DFT results

compound & functional & remark & result \\
\hline
amorphous Hf$_{0.61}$Nb$_{0.34}$Si$_{0.05}$O$_x$ & r2SCAN+rVV10 & a learned potential made the glass & density 7.060 g/cm³; Young's modulus 107 GPa; mean coordination of the cations 6.03; mean bond length 2.045 Å; formation energy -3.35 eV/atom \\
amorphous Ni54Al30B16 & DFT-r2SCAN & a learned potential made the glass & density 6.371 g/cm³; mean coordination 11.9; mean bond length 2.469 Å; formation energy -0.365 eV/atom \\